First-principles data

Calculations on In3AlN4 (Cm) with r2SCAN yield a hydrostatic charge constant (d_h) of 0.4 pC/N, a maximum shear-mode piezoelectric charge coefficient of 9.6 pC/N and a maximum thickness-shear electromechanical coupling coefficient k² of 6.4 %.
With r2SCAN, we obtain for a n = 2 Ruddlesden–Popper Sr3Ti2O7(110) slab a γ_surf of 1.08 J m⁻².
With r2SCAN, we obtain for Bi3AsTe6 (R3m) a D_calc of 7.03 g/cm³, an E_hull (compound itself excluded from the hull) of 25 meV/atom and an E_coh of 2.51 eV per atom.
Calculations on La2Cu2O5 (Pbam) with r²SCAN+U yield a shear modulus of elasticity of 59 GPa and a modulus of elasticity of 154 GPa.
Calculations on Sr2BeSi2O7 (P-42_1m) with r2SCAN yield a bulk elastic modulus of 113 GPa.
Calculations on CaAgGa (Pnma) with r2SCAN yield a ρ_ph(300 K) along the best-conducting direction (r2SCAN, SOC-corrected where applicable) of 23.48 μΩ·cm.
With r2SCAN, we obtain for Mg4SiS6 (Cc) a net magnetic moment μ of 0.00 μB/atom.
With r2SCAN, we obtain for the (01-12) surface of Sr9Pb3N2 (P-3m1) a γ_surf of 0.66 J m⁻².
Calculations on Cu2Al2Se3S (C2) with HSE06 yield a V/N of 21.1 Å³ per atom.
With r2SCAN, we obtain for an A15 triniobium tin(110) slab (Pm-3n) a γ_surf of 2.11 J m⁻².
Calculations on MgHfN2 (I4_1/amd) with r2SCAN yield a MFP below which phonons contribute 50% of κ_lat at 300 K (r²SCAN, BTE) of 248.5 nm and a four-phonon (4ph) share of scattering among the phonons responsible for heat transport at 300 K from the Peierls–Boltzmann equation in r2SCAN of 11.4 %.
Calculations on LiInO2 (I41/amd) with AMSET without the carriers' screening of phonons (r²SCAN's bands fitted to HSE06's, with spin-orbit coupling) yield an AMSET-calculated hole mobility μ_h at 600 K of 3 cm²/Vs, a maximum p-type power factor at 600 K from AMSET of 6.1 μW/(cm K²), a p-type Seebeck coefficient S (10¹⁹ cm⁻³, 600 K, AMSET) of 500 uV/K, a dimensionless figure of merit at 600 K, optimized over hole concentration, for an assumed phonon thermal conductivity of 0.29, a μ_h (AMSET, 600 K, second-best axis) of 4 cm²/Vs and an inverse hole lifetime due to polar phonons in the impurity-free crystal at 600 K of 475.8 per ps.
Calculations on MgHgSn2As4 (I-4) with TASK yield a theoretical E_g,dir^TASK − E_g,fund^TASK of 0.00 eV.
With r²SCAN+rVV10, we obtain for the (100) surface plane of chromium(II,III) fluoride (Cr2F5) (C2/c) (remark: may be polar) a γ_surf of 0.71 J m⁻².
With r2SCAN, we obtain for Si2Se (Cmce) (temperature: 300, grain: 20) a four-phonon (4ph) share of scattering among the phonons responsible for heat transport at 300 K from the Peierls–Boltzmann equation in r2SCAN of 9.3 % and a MFP below which phonons contribute 50% of κ_lat at 300 K (r²SCAN, BTE) of 49.0 nm.
Calculations on PdSe (P42/m) with r²SCAN+rVV10 (remark: only rough, in a semimetal) yield a second-highest principal plasma energy divided by the highest of 0.95.
With r²SCAN+rVV10, we obtain for an InSe2(001) slab (C2/m) an ionization potential (IP) of 5.90 eV.
Calculations on In2TeSe (R3m) with HSEsol yield an optical permittivity ε_opt of 7.68, a lowest zone-center optical phonon frequency of 38 cm⁻¹ and a highest phonon frequency at Γ with the non-analytical term correction of 218 cm⁻¹.
Calculations on TbHoFe4 (F-43m) with r2SCAN yield a D_calc of 9.31 g/cm³ and a density of states at the Fermi level of 0.88 per eV per atom.
Calculations on CdBeSe2 (I-42d) with DD-r²SCANH with spin-orbit coupling yield a DD-r2SCANH minimum direct gap minus fundamental gap of 0.00 eV.
With r2SCAN, we obtain for FePS (P2_1/c) a V/N of 13.0 Å³ per atom.
With r²SCAN+DMFT at 600 K with a fixed double counting, paramagnetic, with an assumed rate for phonons, we obtain for Zr2Fe2Ni5 (C2/m) a DMFT-calculated specific electrical resistance at 600 K of 81 μΩ·cm.
With r2SCAN, we obtain for a Ti3N2(11-20) slab (R-3c) a workfunction of 3.36 eV.
Calculations on ScRhSi2 (Pnma) with phonons alone in r²SCAN, at 300 K yield an electron λ_mfp (300 K, r2SCAN, any SOC correction applied) of 9.7 nm and a phonon contribution to the electrical resistivity at 300 K of 41.25 μΩ·cm.